Calculated properties

We ran RPBE-D3//r²SCAN+rVV10 on HBr on the chlorinated monoclinic HfO2(-111) slab, terminal Cl at 2.3 nm⁻² and bridging Cl at 6.9 nm⁻² (not dissociated, surface concentration 0.76E14 cm-2) (remark: not checked against measurements) and found that its adsorption energy (negative if bound) is -0.26 eV. We ran rev-vdW-DF2 on CO on N/Mo(321) at an N precoverage of 10.8 atoms/nm² (1.11 nm² of surface per periodic cell) (remark: this method missed its lab check on clean surfaces; the surface itself rearranges; the layer rearranges into a lower form than its reference; the search may have missed a lower arrangement of the layer) and found that its adsorption energy (negative if bound) is -1.65 eV and its change in adsorption energy from the clean surface (positive if weaker) is 0.58 eV. When SiH4 adsorbed on amorphous Si3N4 with 4.3 NH2 and 4.3 NH per nm² (coverage 0.86 per nm², intact) is calculated with r²SCAN+rVV10 (remark: not checked against measurements; one small patch, and a learned potential made the glass; the surface is metastable, as it has a lower form), the adsorption energy (negative if bound) is -0.37 eV. We ran r²SCAN+rVV10//rev-vdW-DF2 on CH3CH(CH3)CH3 on the Al/Rh-terminated (110) surface of RhAl (remark: the same calculation in rev-vdW-DF2 missed its lab check) and found that its adsorption energy (negative if bound) is -0.58 eV and its formation energy (against CH4(g) and H2(g)) is 1.58 eV. We ran HSE06-D3//r²SCAN+rVV10 on SiMe3(NEt2) adsorbed on amorphous SiO2 with 4.1 Si-CH3 per nm² (not dissociated, surface concentration 0.69E14 cm-2) (remark: not checked against measurements; one small patch, and a learned potential made the glass) and found that its adsorption energy (negative if bound) is -0.74 eV. We ran r²SCAN+rVV10//rev-vdW-DF2 on cyclo[CH2CH2CH2CH2CH2] adsorbed on Cu(111) (remark: the same calculation in rev-vdW-DF2 missed its lab check) and found that its adsorption energy (negative if bound) is -0.58 eV and its formation energy (against CH4(g) and H2(g)) is 3.35 eV. We ran rev-vdW-DF2//r²SCAN+rVV10 on InMe3 adsorbed on Ge(100)-(2×1), with one H on each dimer atom (not dissociated, surface concentration 0.78E14 cm-2) (remark: not checked against measurements; at best metastable, as a reacted form is lower in r2SCAN+rVV10) and found that its adsorption energy (negative if bound) is -0.47 eV. We ran rev-vdW-DF2 on the BH3 adsorption complex on clean Ru(0001) (not dissociated, surface concentration 0.99E14 cm-2) (remark: the same calculation in r2SCAN+rVV10 missed its lab check; counts from the monomer, though the vapour can be largely dimers) and found that its adsorption energy (negative if bound) is -3.00 eV. We ran rev-vdW-DF2 on AlH3(N(CH3)3) adsorbate on the Al/Ni-terminated (110) surface of NiAl (remark: this method missed its lab check) and found that its adsorption energy (negative if bound) is -1.94 eV and its formation energy (against Al(s), CH4(g), NH3(g) and H2(g)) is 0.66 eV. When SiMe3(NMe2) adsorbed on bare bixbyite In2O3(111) (not dissociated, surface concentration 0.56E14 cm-2) is calculated with HSE06-D3//r²SCAN+rVV10 (remark: not checked against measurements), the adsorption energy (negative if bound) is -1.46 eV. When CO/fluorinated w-ZnO(10-10) (11.9 F nm⁻²) (not dissociated, surface concentration 0.75E14 cm-2) is calculated with r²SCAN+rVV10 (remark: not checked against measurements; the surface is metastable, as it has a lower form; a bond of the surface opens), the adsorption energy (negative if bound) is -0.43 eV. We ran r²SCAN+rVV10 on SiH3(NiPr2) adsorbed on the clean p(2×2) Si0.5Ge0.5(100) surface with buckled dimers (not dissociated, surface concentration 0.82E14 cm-2) (remark: this method missed its lab check; one random arrangement of the alloy) and found that its adsorption energy (negative if bound) is -1.13 eV.